With PBEsol + Boltzmann transport with a constant mean free path, we obtain for CaAuIn2 [No. 63] (r2SCAN structure, axes a < c < b) (remark: not checked against measurements) a transverse ordinary magnetoresistance Δρ/ρ0 (three-axis mean, B × mean free path = 100 T·nm) of 2.0 %, a transverse ordinary magnetoresistance Δρ/ρ0 (three-axis mean, B × mean free path = 1000 T·nm) of 39 %, an ordinary (orbital) longitudinal magnetoresistance averaged over three axes at a field–mean-free-path product of 100 T nm of 0.82 % and an ordinary (orbital) longitudinal magnetoresistance averaged over three axes at a field–mean-free-path product of 1000 T nm of 14 %.

With r²SCAN+SOC + Boltzmann transport with a constant mean free path, we obtain for Rh2P [No. 225] (r2SCAN structure) (remark: not checked against measurements) a transverse ordinary magnetoresistance Δρ/ρ0 (three-axis mean, B × mean free path = 100 T·nm) of 0.26 %, a transverse ordinary magnetoresistance Δρ/ρ0 (three-axis mean, B × mean free path = 1000 T·nm) of 13 %, an ordinary (orbital) longitudinal magnetoresistance averaged over three axes at a field–mean-free-path product of 100 T nm of 0.060 % and an ordinary (orbital) longitudinal magnetoresistance averaged over three axes at a field–mean-free-path product of 1000 T nm of 1.9 %.

Calculations on CaNi2As2 [No. 139] (r2SCAN structure) with r²SCAN+SOC + Boltzmann transport with a constant mean free path (remark: not checked against measurements) yield a transverse ordinary magnetoresistance Δρ/ρ0 (three-axis mean, B × mean free path = 100 T·nm) of 0.70 %, a transverse ordinary magnetoresistance Δρ/ρ0 (three-axis mean, B × mean free path = 1000 T·nm) of 22 %, an ordinary (orbital) longitudinal magnetoresistance averaged over three axes at a field–mean-free-path product of 100 T nm of 0.17 % and an ordinary (orbital) longitudinal magnetoresistance averaged over three axes at a field–mean-free-path product of 1000 T nm of 6.6 %.

Calculations on Zr7P4 [No. 12] (r2SCAN structure, axes b < c < a) with LAK + Boltzmann transport with a constant mean free path (remark: not checked against measurements) yield a transverse ordinary magnetoresistance Δρ/ρ0 (three-axis mean, B × mean free path = 100 T·nm) of 3.8 %, a transverse ordinary magnetoresistance Δρ/ρ0 (three-axis mean, B × mean free path = 1000 T·nm) of 89 %, an ordinary (orbital) longitudinal magnetoresistance averaged over three axes at a field–mean-free-path product of 100 T nm of 2.0 % and an ordinary (orbital) longitudinal magnetoresistance averaged over three axes at a field–mean-free-path product of 1000 T nm of 32 %.

With r²SCAN + Boltzmann transport with a constant mean free path, we obtain for La3MgBi5 [P63/mcm] (r2SCAN structure) (remark: not checked against measurements; without dispersion, so weakly bound layers or chains may lie too far apart) a transverse ordinary magnetoresistance Δρ/ρ0 (three-axis mean, B × mean free path = 100 T·nm) of 6.5 %, a transverse ordinary magnetoresistance Δρ/ρ0 (three-axis mean, B × mean free path = 1000 T·nm) of 96 %, an ordinary (orbital) longitudinal magnetoresistance averaged over three axes at a field–mean-free-path product of 100 T nm of 2.6 % and an ordinary (orbital) longitudinal magnetoresistance averaged over three axes at a field–mean-free-path product of 1000 T nm of 27 %.

Calculations on CaCu4Al8 [I4/mmm] (r2SCAN structure) with PBEsol + Boltzmann transport with a constant mean free path (remark: not checked against measurements) yield a transverse ordinary magnetoresistance Δρ/ρ0 (three-axis mean, B × mean free path = 100 T·nm) of 3.9 %, a transverse ordinary magnetoresistance Δρ/ρ0 (three-axis mean, B × mean free path = 1000 T·nm) of 90 %, an ordinary (orbital) longitudinal magnetoresistance averaged over three axes at a field–mean-free-path product of 100 T nm of 1.6 % and an ordinary (orbital) longitudinal magnetoresistance averaged over three axes at a field–mean-free-path product of 1000 T nm of 20 %.

With LAK + Boltzmann transport with a constant mean free path, we obtain for BaPtAs [No. 198] (r2SCAN structure) (remark: not checked against measurements; without dispersion, so weakly bound layers or chains may lie too far apart) a transverse ordinary magnetoresistance Δρ/ρ0 (three-axis mean, B × mean free path = 100 T·nm) of 3.1 %, a transverse ordinary magnetoresistance Δρ/ρ0 (three-axis mean, B × mean free path = 1000 T·nm) of 160 %, an ordinary (orbital) longitudinal magnetoresistance averaged over three axes at a field–mean-free-path product of 100 T nm of 0.57 % and an ordinary (orbital) longitudinal magnetoresistance averaged over three axes at a field–mean-free-path product of 1000 T nm of 7.0 %.

Calculations on Hg [No. 191] (r2SCAN structure) with LAK + Boltzmann transport with a constant mean free path (remark: not checked against measurements; the lattice has imaginary phonons at 295 K in one or more functionals) yield a transverse ordinary magnetoresistance Δρ/ρ0 (three-axis mean, B × mean free path = 100 T·nm) of 1.1 %, a transverse ordinary magnetoresistance Δρ/ρ0 (three-axis mean, B × mean free path = 1000 T·nm) of 43 %, an ordinary (orbital) longitudinal magnetoresistance averaged over three axes at a field–mean-free-path product of 100 T nm of 0.15 % and an ordinary (orbital) longitudinal magnetoresistance averaged over three axes at a field–mean-free-path product of 1000 T nm of 4.9 %.

With LAK + Boltzmann transport with a constant mean free path, we obtain for Hg2Cd [I4/mmm] (r2SCAN structure) (remark: not checked against measurements; the lattice has imaginary phonons at 295 K in one or more functionals) a transverse ordinary magnetoresistance Δρ/ρ0 (three-axis mean, B × mean free path = 100 T·nm) of 1.9 %, a transverse ordinary magnetoresistance Δρ/ρ0 (three-axis mean, B × mean free path = 1000 T·nm) of 41 %, an ordinary (orbital) longitudinal magnetoresistance averaged over three axes at a field–mean-free-path product of 100 T nm of 1.4 % and an ordinary (orbital) longitudinal magnetoresistance averaged over three axes at a field–mean-free-path product of 1000 T nm of 24 %.

Calculations on Y3WB7 [No. 63] (r2SCAN structure, axes a < c < b) with LAK + Boltzmann transport with a constant mean free path (remark: not checked against measurements) yield a transverse ordinary magnetoresistance Δρ/ρ0 (three-axis mean, B × mean free path = 100 T·nm) of 7.2 %, a transverse ordinary magnetoresistance Δρ/ρ0 (three-axis mean, B × mean free path = 1000 T·nm) of 190 %, an ordinary (orbital) longitudinal magnetoresistance averaged over three axes at a field–mean-free-path product of 100 T nm of 3.5 % and an ordinary (orbital) longitudinal magnetoresistance averaged over three axes at a field–mean-free-path product of 1000 T nm of 39 %.

With r²SCAN+SOC + Boltzmann transport with a constant mean free path, we obtain for L10 TiGa (r2SCAN structure) (remark: not checked against measurements) a transverse ordinary magnetoresistance Δρ/ρ0 (three-axis mean, B × mean free path = 100 T·nm) of 0.51 %, a transverse ordinary magnetoresistance Δρ/ρ0 (three-axis mean, B × mean free path = 1000 T·nm) of 19 %, an ordinary (orbital) longitudinal magnetoresistance averaged over three axes at a field–mean-free-path product of 100 T nm of 0.29 % and an ordinary (orbital) longitudinal magnetoresistance averaged over three axes at a field–mean-free-path product of 1000 T nm of 8.1 %.

With r²SCAN + Boltzmann transport with a constant mean free path, we obtain for BaRh2P2 [No. 139] (r2SCAN structure) (remark: not checked against measurements) a transverse ordinary magnetoresistance Δρ/ρ0 (three-axis mean, B × mean free path = 100 T·nm) of 0.93 %, a transverse ordinary magnetoresistance Δρ/ρ0 (three-axis mean, B × mean free path = 1000 T·nm) of 32 %, an ordinary (orbital) longitudinal magnetoresistance averaged over three axes at a field–mean-free-path product of 100 T nm of 0.38 % and an ordinary (orbital) longitudinal magnetoresistance averaged over three axes at a field–mean-free-path product of 1000 T nm of 12 %.

Calculations on YPd2In [No. 225] (r2SCAN structure) with r²SCAN+SOC + Boltzmann transport with a constant mean free path (remark: not checked against measurements; the lattice has imaginary phonons at 295 K in one or more functionals) yield a transverse ordinary magnetoresistance Δρ/ρ0 (three-axis mean, B × mean free path = 100 T·nm) of 1.2 %, a transverse ordinary magnetoresistance Δρ/ρ0 (three-axis mean, B × mean free path = 1000 T·nm) of 34 %, an ordinary (orbital) longitudinal magnetoresistance averaged over three axes at a field–mean-free-path product of 100 T nm of 0.50 % and an ordinary (orbital) longitudinal magnetoresistance averaged over three axes at a field–mean-free-path product of 1000 T nm of 12 %.

With PBEsol + Boltzmann transport with a constant mean free path, we obtain for half-Heusler MgCuSn (r2SCAN structure) (remark: not checked against measurements) a transverse ordinary magnetoresistance Δρ/ρ0 (three-axis mean, B × mean free path = 100 T·nm) of 0.88 %, a transverse ordinary magnetoresistance Δρ/ρ0 (three-axis mean, B × mean free path = 1000 T·nm) of 23 %, an ordinary (orbital) longitudinal magnetoresistance averaged over three axes at a field–mean-free-path product of 100 T nm of 0.99 % and an ordinary (orbital) longitudinal magnetoresistance averaged over three axes at a field–mean-free-path product of 1000 T nm of 19 %.

Calculations on Pt5AlP [No. 123] (r2SCAN structure) with r²SCAN + Boltzmann transport with a constant mean free path (remark: not checked against measurements) yield a transverse ordinary magnetoresistance Δρ/ρ0 (three-axis mean, B × mean free path = 100 T·nm) of 1.4 %, a transverse ordinary magnetoresistance Δρ/ρ0 (three-axis mean, B × mean free path = 1000 T·nm) of 45 %, an ordinary (orbital) longitudinal magnetoresistance averaged over three axes at a field–mean-free-path product of 100 T nm of 0.38 % and an ordinary (orbital) longitudinal magnetoresistance averaged over three axes at a field–mean-free-path product of 1000 T nm of 10 %.

Calculations on C14 HfOs2 (r2SCAN structure) with LAK + Boltzmann transport with a constant mean free path (remark: not checked against measurements) yield a transverse ordinary magnetoresistance Δρ/ρ0 (three-axis mean, B × mean free path = 100 T·nm) of 2.3 %, a transverse ordinary magnetoresistance Δρ/ρ0 (three-axis mean, B × mean free path = 1000 T·nm) of 67 %, an ordinary (orbital) longitudinal magnetoresistance averaged over three axes at a field–mean-free-path product of 100 T nm of 1.1 % and an ordinary (orbital) longitudinal magnetoresistance averaged over three axes at a field–mean-free-path product of 1000 T nm of 25 %.

Calculations on KAu4Sn6 [No. 70] (r2SCAN structure, axes a < b < c) with PBEsol + Boltzmann transport with a constant mean free path (remark: not checked against measurements) yield a transverse ordinary magnetoresistance Δρ/ρ0 (three-axis mean, B × mean free path = 100 T·nm) of 7.4 %, a transverse ordinary magnetoresistance Δρ/ρ0 (three-axis mean, B × mean free path = 1000 T·nm) of 130 %, an ordinary (orbital) longitudinal magnetoresistance averaged over three axes at a field–mean-free-path product of 100 T nm of 4.1 % and an ordinary (orbital) longitudinal magnetoresistance averaged over three axes at a field–mean-free-path product of 1000 T nm of 42 %.

With LAK + Boltzmann transport with a constant mean free path, we obtain for ZrCu2Zn [No. 225] (r2SCAN structure) (remark: not checked against measurements) a transverse ordinary magnetoresistance Δρ/ρ0 (three-axis mean, B × mean free path = 100 T·nm) of 0.88 %, a transverse ordinary magnetoresistance Δρ/ρ0 (three-axis mean, B × mean free path = 1000 T·nm) of 46 %, an ordinary (orbital) longitudinal magnetoresistance averaged over three axes at a field–mean-free-path product of 100 T nm of 0.21 % and an ordinary (orbital) longitudinal magnetoresistance averaged over three axes at a field–mean-free-path product of 1000 T nm of 4.2 %.

With HSE06 + Boltzmann transport with a constant mean free path, we obtain for NbPdSi [No. 62] (r2SCAN structure, axes b < a < c) (remark: not checked against measurements) a transverse ordinary magnetoresistance Δρ/ρ0 (three-axis mean, B × mean free path = 100 T·nm) of 2.6 %, a transverse ordinary magnetoresistance Δρ/ρ0 (three-axis mean, B × mean free path = 1000 T·nm) of 65 %, an ordinary (orbital) longitudinal magnetoresistance averaged over three axes at a field–mean-free-path product of 100 T nm of 1.8 % and an ordinary (orbital) longitudinal magnetoresistance averaged over three axes at a field–mean-free-path product of 1000 T nm of 31 %.

With HSE06 + Boltzmann transport with a constant mean free path, we obtain for Y2B3C2 [Cmmm] (r2SCAN structure, axes a < c < b) (remark: not checked against measurements) a transverse ordinary magnetoresistance Δρ/ρ0 (three-axis mean, B × mean free path = 100 T·nm) of 0.96 %, a transverse ordinary magnetoresistance Δρ/ρ0 (three-axis mean, B × mean free path = 1000 T·nm) of 33 %, an ordinary (orbital) longitudinal magnetoresistance averaged over three axes at a field–mean-free-path product of 100 T nm of 0.46 % and an ordinary (orbital) longitudinal magnetoresistance averaged over three axes at a field–mean-free-path product of 1000 T nm of 9.7 %.

Calculations on ScNi2Si2 [No. 139] (r2SCAN structure) with LAK + Boltzmann transport with a constant mean free path (remark: not checked against measurements) yield a transverse ordinary magnetoresistance Δρ/ρ0 (three-axis mean, B × mean free path = 100 T·nm) of 0.79 %, a transverse ordinary magnetoresistance Δρ/ρ0 (three-axis mean, B × mean free path = 1000 T·nm) of 26 %, an ordinary (orbital) longitudinal magnetoresistance averaged over three axes at a field–mean-free-path product of 100 T nm of 0.43 % and an ordinary (orbital) longitudinal magnetoresistance averaged over three axes at a field–mean-free-path product of 1000 T nm of 13 %.

Calculations on Heusler Cu2ScAl (r2SCAN structure) with LAK + Boltzmann transport with a constant mean free path (remark: not checked against measurements) yield a transverse ordinary magnetoresistance Δρ/ρ0 (three-axis mean, B × mean free path = 100 T·nm) of 0.68 %, a transverse ordinary magnetoresistance Δρ/ρ0 (three-axis mean, B × mean free path = 1000 T·nm) of 39 %, an ordinary (orbital) longitudinal magnetoresistance averaged over three axes at a field–mean-free-path product of 100 T nm of 0.19 % and an ordinary (orbital) longitudinal magnetoresistance averaged over three axes at a field–mean-free-path product of 1000 T nm of 3.7 %.

Calculations on Au2InGa2 [P63/mmc] (r2SCAN structure) with r²SCAN + Boltzmann transport with a constant mean free path (remark: not checked against measurements) yield a transverse ordinary magnetoresistance Δρ/ρ0 (three-axis mean, B × mean free path = 100 T·nm) of 1.9 %, a transverse ordinary magnetoresistance Δρ/ρ0 (three-axis mean, B × mean free path = 1000 T·nm) of 42 %, an ordinary (orbital) longitudinal magnetoresistance averaged over three axes at a field–mean-free-path product of 100 T nm of 0.65 % and an ordinary (orbital) longitudinal magnetoresistance averaged over three axes at a field–mean-free-path product of 1000 T nm of 11 %.

With r²SCAN + Boltzmann transport with a constant mean free path, we obtain for Lu2Pt [Pnma] (r2SCAN structure, axes b < a < c) (remark: not checked against measurements) a transverse ordinary magnetoresistance Δρ/ρ0 (three-axis mean, B × mean free path = 100 T·nm) of 2.8 %, a transverse ordinary magnetoresistance Δρ/ρ0 (three-axis mean, B × mean free path = 1000 T·nm) of 62 %, an ordinary (orbital) longitudinal magnetoresistance averaged over three axes at a field–mean-free-path product of 100 T nm of 1.3 % and an ordinary (orbital) longitudinal magnetoresistance averaged over three axes at a field–mean-free-path product of 1000 T nm of 23 %.

Calculations on Ta3B4 [No. 71] (r2SCAN structure, axes a < b < c) with r²SCAN + Boltzmann transport with a constant mean free path (remark: not checked against measurements) yield a transverse ordinary magnetoresistance Δρ/ρ0 (three-axis mean, B × mean free path = 100 T·nm) of 1.7 %, a transverse ordinary magnetoresistance Δρ/ρ0 (three-axis mean, B × mean free path = 1000 T·nm) of 39 %, an ordinary (orbital) longitudinal magnetoresistance averaged over three axes at a field–mean-free-path product of 100 T nm of 0.92 % and an ordinary (orbital) longitudinal magnetoresistance averaged over three axes at a field–mean-free-path product of 1000 T nm of 17 %.

With PBEsol + Boltzmann transport with a constant mean free path, we obtain for Sn4As3 [No. 166] (r2SCAN structure) (remark: not checked against measurements; without dispersion, so weakly bound layers or chains may lie too far apart) a transverse ordinary magnetoresistance Δρ/ρ0 (three-axis mean, B × mean free path = 100 T·nm) of 4.9 %, a transverse ordinary magnetoresistance Δρ/ρ0 (three-axis mean, B × mean free path = 1000 T·nm) of 100 %, an ordinary (orbital) longitudinal magnetoresistance averaged over three axes at a field–mean-free-path product of 100 T nm of 2.7 % and an ordinary (orbital) longitudinal magnetoresistance averaged over three axes at a field–mean-free-path product of 1000 T nm of 49 %.

With PBEsol + Boltzmann transport with a constant mean free path, we obtain for Sr2Cu6P5 [No. 139] (r2SCAN structure) (remark: not checked against measurements) a transverse ordinary magnetoresistance Δρ/ρ0 (three-axis mean, B × mean free path = 100 T·nm) of 4.0 %, a transverse ordinary magnetoresistance Δρ/ρ0 (three-axis mean, B × mean free path = 1000 T·nm) of 92 %, an ordinary (orbital) longitudinal magnetoresistance averaged over three axes at a field–mean-free-path product of 100 T nm of 1.1 % and an ordinary (orbital) longitudinal magnetoresistance averaged over three axes at a field–mean-free-path product of 1000 T nm of 15 %.

Calculations on KAu4In2 [No. 140] (r2SCAN structure) with r²SCAN+SOC + Boltzmann transport with a constant mean free path (remark: not checked against measurements) yield a transverse ordinary magnetoresistance Δρ/ρ0 (three-axis mean, B × mean free path = 100 T·nm) of 6.8 %, a transverse ordinary magnetoresistance Δρ/ρ0 (three-axis mean, B × mean free path = 1000 T·nm) of 110 %, an ordinary (orbital) longitudinal magnetoresistance averaged over three axes at a field–mean-free-path product of 100 T nm of 3.6 % and an ordinary (orbital) longitudinal magnetoresistance averaged over three axes at a field–mean-free-path product of 1000 T nm of 43 %.

With r²SCAN + Boltzmann transport with a constant mean free path, we obtain for BaMg4Si3 [No. 123] (r2SCAN structure) (remark: not checked against measurements) a transverse ordinary magnetoresistance Δρ/ρ0 (three-axis mean, B × mean free path = 100 T·nm) of 3.8 %, a transverse ordinary magnetoresistance Δρ/ρ0 (three-axis mean, B × mean free path = 1000 T·nm) of 120 %, an ordinary (orbital) longitudinal magnetoresistance averaged over three axes at a field–mean-free-path product of 100 T nm of 0.83 % and an ordinary (orbital) longitudinal magnetoresistance averaged over three axes at a field–mean-free-path product of 1000 T nm of 5.1 %.

With r²SCAN + Boltzmann transport with a constant mean free path, we obtain for tetragonal TiBe12 (r2SCAN structure) (remark: not checked against measurements) a transverse ordinary magnetoresistance Δρ/ρ0 (three-axis mean, B × mean free path = 100 T·nm) of 1.4 %, a transverse ordinary magnetoresistance Δρ/ρ0 (three-axis mean, B × mean free path = 1000 T·nm) of 43 %, an ordinary (orbital) longitudinal magnetoresistance averaged over three axes at a field–mean-free-path product of 100 T nm of 0.99 % and an ordinary (orbital) longitudinal magnetoresistance averaged over three axes at a field–mean-free-path product of 1000 T nm of 28 %.

Calculations on La3Nb2N6 [No. 139] (r2SCAN structure) with PBEsol + Boltzmann transport with a constant mean free path (remark: not checked against measurements) yield a transverse ordinary magnetoresistance Δρ/ρ0 (three-axis mean, B × mean free path = 100 T·nm) of 1.3 %, a transverse ordinary magnetoresistance Δρ/ρ0 (three-axis mean, B × mean free path = 1000 T·nm) of 39 %, an ordinary (orbital) longitudinal magnetoresistance averaged over three axes at a field–mean-free-path product of 100 T nm of 0.69 % and an ordinary (orbital) longitudinal magnetoresistance averaged over three axes at a field–mean-free-path product of 1000 T nm of 9.4 %.

Calculations on KAu4In6 [No. 187] (r2SCAN structure) with r²SCAN + Boltzmann transport with a constant mean free path (remark: not checked against measurements) yield a transverse ordinary magnetoresistance Δρ/ρ0 (three-axis mean, B × mean free path = 100 T·nm) of 4.0 %, a transverse ordinary magnetoresistance Δρ/ρ0 (three-axis mean, B × mean free path = 1000 T·nm) of 83 %, an ordinary (orbital) longitudinal magnetoresistance averaged over three axes at a field–mean-free-path product of 100 T nm of 1.5 % and an ordinary (orbital) longitudinal magnetoresistance averaged over three axes at a field–mean-free-path product of 1000 T nm of 23 %.